Simulation summary

Task: estimate the r2SCAN meta-GGA result for GeS2 in Fdd2 (-1.6% uniaxial strain along [010]) (remark: doubtful: it relaxed to a cell whose proportions differ from the given one's by over 8%).
Answer: computed Eg^dir 2.840 eV

Task: estimate the r²SCAN+D3(BJ) result for AsTeCl in C2/m, #12.
Answer: highest Γ-point phonon frequency of the simulation cell 241.3 cm-1

Q: What does PET-OMat-S (machine-learned potential) give for Mg8In in I4/mmm?
A: The lowest optical-branch frequency at the BZ center (negative for an imaginary mode) is 95.62 cm-1.

Task: estimate the SOGGA result for InCu₄La in F-43m, #216.
Answer: V/N 16.0 A^3/atom